GaAsSiTe [P3m1], on the lattice of GaAsSiSe / HSE06+D3(BJ) / calculated band gap 0.00 eV
HfRuIrAl [F-43m], [111] axis strained uniaxially by +2% / HSEsol / calculated smallest direct gap 0.559 eV / energy relative to the unstrained cell 6.366 meV/atom / uniaxial stress, positive in tension 6.922 GPa
YGe2TaO8 [I-4m2] / GGA-PBEsol / hole mass (harmonic mean over directions) 2.587 m_e / shear modulus (Hill average) 83.81 GPa / Young's modulus (Hill average) 220.5 GPa / elastic constant C11 354.3 GPa / elastic constant C12 68.69 GPa
MgCN2 [R-3m], +3% uniaxial strain along [0001], other dimensions held / r²SCAN / energy relative to the unstrained cell 11.69 meV/atom / uniaxial stress, positive in tension 11.75 GPa
YRuSi [P4/nmm] / LDA / formation energy -0.86 eV/atom
La<sub>2</sub>CuAgGe<sub>2</sub> [P-6m2] / GGA-PBEsol / resistivity times mean free path, ρλ (in the basal plane) 41.69 10⁻¹⁶ Ω m² / resistivity times mean free path, ρλ (along c) 108.6 10⁻¹⁶ Ω m² / Poisson's ratio (Hill average) 0.259 / longitudinal speed of sound in a polycrystal 4.441 km/s / transverse speed of sound in a polycrystal 2.534 km/s / elastic Debye temperature 297.9 K
Cd<sub>4</sub>S<sub>3</sub>Te [Cmmm] / SevenNet-0 (machine-learned potential) / volume 22.8 Å³/atom
Mg<sub>2</sub>Zn<sub>3</sub>S<sub>4</sub>Se [I-4m2] / GGA-PBEsol / volume 21.1 Å³/atom